r2SCAN+rVV10 run on clean Mo(110), Br atom (bonded to 3 Mo of the surface; one of 2 alike) of reacted Br2 (split into 2 × Br (on Mo)), surface coverage 0.89 nm⁻² (remark: other products may be lower) finished: shortest adsorbate–surface Br–Mo distance = 2.63 Å, maximum Br–Mo bond distance to the substrate = 2.73 Å, height above the topmost non-hydrogen atom of the adsorbate-free surface = 2.1 Å